At the ωB97M-V//ωB97X-D3(BJ) level, gaseous Zn(NEt2)2 (name: bis(diethylamido)zinc) shows a N 2p AO contribution to the ionized MO (vertical ionization) of 75 %, a H 1s AO contribution to the ionized MO (vertical ionization) of 18 % and a root-mean-square radius of the orbital emptied on vertical ionisation of 1.5 angstrom.
At the ωB97M-V//ωB97X-D3(BJ) level, gaseous Ti(NCO)(OMe)3 (name: (isocyanato)trimethoxotitanium) shows a N 2p AO contribution to the ionized MO (vertical ionization) of 47 %, an O 2p AO contribution to the ionized MO (vertical ionization) of 46 % and a root-mean-square radius of the orbital emptied on vertical ionisation of 2.1 angstrom.
According to ωB97M-V//ωB97X-D3(BJ), gaseous Mg(iPr-amd)2 (name: bis(N,N'-diisopropylacetamidinato)magnesium) has a N 2p AO contribution to the ionized MO (vertical ionization) of 87 %, a C 2p AO contribution to the ionized MO (vertical ionization) of 7 % and a root-mean-square radius of the orbital emptied on vertical ionisation of 1.9 angstrom.
At the ωB97M-V//ωB97X-D3(BJ) level, gaseous TiF4(NMe3) (name: tetrafluoro(trimethylamine)titanium) shows a N 2p AO contribution to the ionized MO (vertical ionization) of 55 %, a H 1s AO contribution to the ionized MO (vertical ionization) of 20 %, a C 2p AO contribution to the ionized MO (vertical ionization) of 10 %, a F 2p AO contribution to the ionized MO (vertical ionization) of 6 % and a root-mean-square radius of the orbital emptied on vertical ionisation of 1.7 angstrom.
At the ωB97M-V//ωB97X-D3(BJ) level, gaseous NCl2 (name: nitrogen dichloride) shows a N 2p AO contribution to the ionized MO (vertical ionization) of 55 %, a Cl 3p AO contribution to the ionized MO (vertical ionization) of 44 % and a root-mean-square radius of the orbital emptied on vertical ionisation of 1.5 angstrom.
According to ωB97M-V//ωB97X-D3(BJ), gaseous SiH3(dmae) (name: (2-dimethylaminoethoxy)silane) has a N 2p AO contribution to the ionized MO (vertical ionization) of 58 %, a H 1s AO contribution to the ionized MO (vertical ionization) of 28 %, a C 2p AO contribution to the ionized MO (vertical ionization) of 6 % and a root-mean-square radius of the orbital emptied on vertical ionisation of 1.9 angstrom.
According to ωB97M-V//ωB97X-D3(BJ), gaseous AlCl2(NEt2) (name: dichloro(diethylamido)aluminium) has a N 2p AO contribution to the ionized MO (vertical ionization) of 69 %, a C 2p AO contribution to the ionized MO (vertical ionization) of 12 %, a H 1s AO contribution to the ionized MO (vertical ionization) of 8 %, an Al 3p AO contribution to the ionized MO (vertical ionization) of 4 % and a root-mean-square radius of the orbital emptied on vertical ionisation of 1.6 angstrom.
According to ωB97M-V//ωB97X-D3(BJ), gaseous Ru(NMe2)3 (name: tris(dimethylamido)ruthenium) (remark: spin-contaminated) has a N 2p AO contribution to the ionized MO (vertical ionization) of 80 %, a H 1s AO contribution to the ionized MO (vertical ionization) of 17 % and a root-mean-square radius of the orbital emptied on vertical ionisation of 2.5 angstrom.
At the ωB97M-V//ωB97X-D3(BJ) level, gaseous NHiPr (name: isopropylaminyl radical) (remark: spin-contaminated) shows a N 2p AO contribution to the ionized MO (vertical ionization) of 78 %, a H 1s AO contribution to the ionized MO (vertical ionization) of 12 %, a C 2p AO contribution to the ionized MO (vertical ionization) of 8 % and a root-mean-square radius of the orbital emptied on vertical ionisation of 1.3 angstrom.
At the ωB97M-V//ωB97X-D3(BJ) level, gaseous Ge(NH2)3 (name: triamidogermanium) shows a N 2p AO contribution to the ionized MO (vertical ionization) of 43 %, a Ge 4p AO contribution to the ionized MO (vertical ionization) of 30 %, a Ge 4s AO contribution to the ionized MO (vertical ionization) of 20 %, a contribution from outside the free atoms' occupied shells to the orbital emptied by vertical ionisation of 4 % and a root-mean-square radius of the orbital emptied on vertical ionisation of 1.9 angstrom.
At the ωB97M-V//ωB97X-D3(BJ) level, gaseous NiBr(NH2) (name: amidobromonickel) (remark: spin-contaminated; lacks the spin-orbit correction) shows a N 2p AO contribution to the ionized MO (vertical ionization) of 91 %, a Ni 3d AO contribution to the ionized MO (vertical ionization) of 7 % and a root-mean-square radius of the orbital emptied on vertical ionisation of 1.2 angstrom.
According to ωB97M-V//ωB97X-D3(BJ), gaseous InCl2(NMe2) (name: dichloro(dimethylamido)indium) has a N 2p AO contribution to the ionized MO (vertical ionization) of 72 %, a H 1s AO contribution to the ionized MO (vertical ionization) of 18 % and a root-mean-square radius of the orbital emptied on vertical ionisation of 1.5 angstrom.